Computed values

| Formula | Symmetry | Functional | Largest minus smallest principal plasma frequency [eV] |
|---|---|---|---|
| tetragonal Re2Cu8Al5 | I4/mmm | r2SCAN+rVV10 | 4.05 |